- Nb2AlC MAX phase, fluorine substitutional on carbon (F(C)), 1/8 substitution: DFT-HSE06 near-Fermi-level density of states (DOS, window half-width ≈ 0.4 eV) 0.261 states/eV per atom